Simulation summary

Crystal & Symmetry & System & Theory & Remark & Result \\
\hline
Zr3TiNb2N6 & C2/m & - & DFT-PBEsol & - & density of states N(E) averaged over approximately E$_F$ ± 0.4 eV 0.409 states/eV per atom; G$_H$ 162.6 GPa; VRH Young's modulus 411.1 GPa; highest Γ-point phonon frequency of the simulation cell 591.7 cm-1; enthalpy of mixing ΔH$_{mix}$ from the P4/mmm end members ZrNbN$_2$ and ZrTiN$_2$ -7.987 meV per atom; ν$_H$ 0.264 \\
La$_2$YRu$_3$Si$_6$ & C2/m & - & hybrid DFT (HSE06) & - & density of states N(E) averaged over approximately E$_F$ ± 0.4 eV 0.476 states/eV per atom; highest Γ-point phonon frequency of the simulation cell 379.1 cm-1 \\
HfZrTi$_2$Ta$_4$Ge$_4$ & Amm2 & at a pressure of 16 GPa & hybrid DFT (HSE06) & - & density of states N(E) averaged over approximately E$_F$ ± 0.4 eV 0.384 states/eV per atom \\
Ca$_2$CuAuZn$_4$Sn$_2$ & Amm2 & - & DFT (LDA) & - & density of states N(E) averaged over approximately E$_F$ ± 0.4 eV 0.409 states/eV per atom \\
CaZnF5 & C2/c & - & DFT (r2SCAN) & - & density of states N(E) averaged over approximately E$_F$ ± 0.4 eV 0.553 states/eV per atom; G$_H$ 24.49 GPa; VRH Young's modulus 66.30 GPa; ν$_H$ 0.353; longitudinal sound velocity v$_l$ (polycrystalline) 5.683 km s⁻¹; speed of sound (shear waves, polycrystal) 2.707 km s⁻¹ \\
MoWV$_8$ & P$\bar{1}$ & - & DFT-PBEsol & - & density of states N(E) averaged over approximately E$_F$ ± 0.4 eV 1.333 states/eV per atom; G$_H$ 48.53 GPa; VRH Young's modulus 135.4 GPa; highest Γ-point phonon frequency of the simulation cell 267.2 cm-1; enthalpy of mixing ΔH$_{mix}$ from the I4/m end members MoV$_4$ and WV$_4$ 0.887 meV per atom; ν$_H$ 0.395 \\
Mn$_2$AlIn & P4/mmm & - & r2SCAN+SOC & - & density of states N(E) averaged over approximately E$_F$ ± 0.4 eV 0.580 states/eV per atom; highest spin moment of any atom 3.537 μ_B; maximum on-site orbital magnetic moment (absolute value) 0.010 μ_B \\
Sr$_2$Sc$_2$InGa & Imma & - & rev-vdW-DF2 & - & density of states N(E) averaged over approximately E$_F$ ± 0.4 eV 0.736 states/eV per atom; enthalpy of mixing ΔH$_{mix}$ from the P4/nmm end members SrScIn and SrScGa 6.157 meV per atom \\
Mg$_2$NbAu$_3$ & P4/mmm & - & DFT (LDA) & - & density of states N(E) averaged over approximately E$_F$ ± 0.4 eV 0.454 states/eV per atom \\
HfMo$_3$S$_6$Te$_2$ & P3m1 & - & vdW-DF3-opt2 & - & density of states N(E) averaged over approximately E$_F$ ± 0.4 eV 0.202 states/eV per atom \\
Co$_2$Al$_3$RuCu$_2$ & I4mm & - & DFT-PBEsol & doubtful: it relaxed to a cell whose proportions differ from the given one's by over 8% & density of states N(E) averaged over approximately E$_F$ ± 0.4 eV 0.818 states/eV per atom; DOS spin polarization near E$_F$ -14.09 %; highest Γ-point phonon frequency of the simulation cell 390.7 cm-1; highest spin moment of any atom 0.695 μ_B; enthalpy of mixing ΔH$_{mix}$ from the P4/mmm end members CoRu$_2$Cu and CoAl$_2$Cu 23.25 meV per atom \\
TiVB$_4$ & P6/mmm & m/n superlattice, m = 1, n = 1 & hybrid DFT (HSE06) & - & density of states N(E) averaged over approximately E$_F$ ± 0.4 eV 0.256 states/eV per atom \\
SrCo2Al9 & P6/mmm & - & DFT (LDA) & - & density of states N(E) averaged over approximately E$_F$ ± 0.4 eV 0.218 states/eV per atom \\
Sc2BiO2 & I4/mmm & - & DFT (LDA) & - & density of states N(E) averaged over approximately E$_F$ ± 0.4 eV 0.127 states/eV per atom \\
YCo & P21/m & - & DFT (r2SCAN) & - & density of states N(E) averaged over approximately E$_F$ ± 0.4 eV 1.055 states/eV per atom \\
CrHfAs$_2$ & P$\bar{3}$m1 & - & DFT-PBEsol & - & density of states N(E) averaged over approximately E$_F$ ± 0.4 eV 0.479 states/eV per atom; G$_H$ 71.44 GPa; VRH Young's modulus 179.5 GPa; elastic stiffness c11 181.0 GPa; elastic stiffness c12 78.29 GPa; elastic stiffness c13 98.18 GPa \\
Si5C & P-6m2 & -3% uniaxial strain along [1-100] & AM05 & - & density of states N(E) averaged over approximately E$_F$ ± 0.4 eV 0.145 states/eV per atom \\
Mn$_2$Ni$_3$Cu & P4/mmm & cell parameters taken from Mn$_2$Pd$_3$Cu & HSEsol & doubtful: it relaxed to a cell whose proportions differ from the given one's by over 8% & density of states N(E) averaged over approximately E$_F$ ± 0.4 eV 0.289 states/eV per atom; highest spin moment of any atom 4.465 μ_B \\
GaIn$_4$As$_4$N & Imm2 & - & hybrid DFT (HSE06) & - & density of states N(E) averaged over approximately E$_F$ ± 0.4 eV 0.033 states/eV per atom \\
CuAgS & C2/m & - & rVV10 & - & density of states N(E) averaged over approximately E$_F$ ± 0.4 eV 0.192 states/eV per atom; highest Γ-point phonon frequency of the simulation cell 255.7 cm-1 \\
Ni3Au3Pd2 & C222 & - & DFT (LDA) & - & density of states N(E) averaged over approximately E$_F$ ± 0.4 eV 1.462 states/eV per atom; DOS spin polarization near E$_F$ -42.48 %; highest spin moment of any atom 0.633 μ_B \\
MoW$_2$H$_3$ & Cmcm & - & r2SCAN-L & - & density of states N(E) averaged over approximately E$_F$ ± 0.4 eV 0.415 states/eV per atom; enthalpy of mixing ΔH$_{mix}$ from the P63/mmc end members WH and MoH -1.289 meV per atom \\
Sc$_6$Cr$_2$InS$_3$ & C2/m & - & DFT (r2SCAN) & not the ground state & density of states N(E) averaged over approximately E$_F$ ± 0.4 eV 0.594 states/eV per atom; DOS spin polarization near E$_F$ -1.43 %; highest spin moment of any atom 4.149 μ_B \\
BaMn$_2$As$_2$O & P4/mmm & - & DFT-PBEsol & - & density of states N(E) averaged over approximately E$_F$ ± 0.4 eV 0.619 states/eV per atom; G$_H$ 30.25 GPa; VRH Young's modulus 78.64 GPa; highest spin moment of any atom 3.022 μ_B; ν$_H$ 0.300; longitudinal sound velocity v$_l$ (polycrystalline) 4.046 km s⁻¹ \\